Calculated properties

cubic yttrium sesquioxide (Ia-3), calcium atom occupying an yttrium lattice site paired with a silicon atom occupying an yttrium lattice site, charge -1, spin 1/2, on the Y site with 6 O at a mean 2.28 Å and the Y site with 6 O at a mean 2.28 Å, about C1 symmetry, nucleus: O with 4 Y at 2.22 to 2.37 Å, 2.37 Å from the atom with the most spin
functional: DFT-HSE06
remark: this charge is never the stable one
net p spin on the atom (in its PAW sphere): 0.012 electrons